Simulation summary

When neutral V_Ba in Ir₂BaSi₂ (P2₁/c) (Ba-rich) is calculated with r2SCAN meta-GGA, the defect formation enthalpy ΔHf is 3.70 eV.
When v_V in LiVO₅Te (P2₁2₁2₁) (in the growth that favours it most) is calculated with r2SCAN with HSE06 band edges, the ΔHf (EF = E_VBM + Eg/2) is 4.78 eV.
When N_O in α-quartz silicon dioxide (P3₂21) is calculated with r2SCAN with HSE06 band edges, the ZPL of the conduction-band-to-defect transition (initial charge state 0) is 3.99 eV, the reorganization energy for electron capture by the q = 0 defect is 1.24 eV, the mean phonon energy Eph for capture of an electron by the 0 charge state is 102 meV, the lower limit on the Huang–Rhys factor for electron capture by a center of charge 0 is 12.2, the configuration-coordinate crossing-point barrier for electron capture by the 0 charge state is 1.52 eV and the peak emission energy Eem for electron capture at charge 0 (if radiative) is 2.75 eV.
When a dilute La solute in Ti₃ZrN₄ (Pm3̄m) is calculated with r2SCAN meta-GGA (remark: it replaces Ti; with a chemical potential of -2.86 eV for the replaced atom), the solution enthalpy referenced to the pure solute element is 0.18 eV.